DFT results

ordered Ga₀.₂₅Al₀.₇₅P [Amm2] by GW (G0W0 from HSE06) → calculated energy gap 2.6 eV